According to HSEsol, Lu2ZrO5 (#63) has a calculated band gap of 5.69 eV.

According to HSEsol, MgTeO4 (#14) has a formation enthalpy of -1.72 eV atom⁻¹.

At the DFT-r2SCAN level, the (110) surface of Ti6AuSn (Pm-3) shows a workfunction of 3.80 eV.

According to DFT-r2SCAN, a neutral Cd vacancy in CdIn2S4 (Fd-3m) (Cd-rich) has a defect formation energy of 4.25 eV.

According to DFT-r2SCAN, Yb3PbO (#221) has a formation enthalpy of -1.71 eV atom⁻¹.

At the DFT-r2SCAN level, TiV2C (#63) shows a ρ_calc of 5.86 g/cm^3, an energy relative to the most stable decomposition products of 84 meV per atom, a cohesion energy of 5.83 eV atom⁻¹ and a DOS at EF of 0.69 per eV per atom.

According to DD-r2SCANH, 10H-SiC (#156) has a calculated band gap of 3.26 eV. Measurements on SiC (3C) find a band gap of 2.3 eV (indirect; same value listed for 0 K and room temperature).

According to DFT-r2SCAN, the (0001) face of V2IrC (#194) has an E_surf of 2.69 J/m2.

At the r2SCAN+rVV10 level, the (10-10) face of Ti5AgSn3 (#193) shows a workfunction of 4.42 eV.

According to DFT-r2SCAN, Rh2NbAl (#123) has a B0 of 228 GPa.

At the DFT-r2SCAN level, Y2(SO4)3 (R-3c) shows a B0 of 49 GPa.

According to DFT-r2SCAN, the (201) face of U2Ru2Sn (#127) has an E_surf of 1.44 J/m2.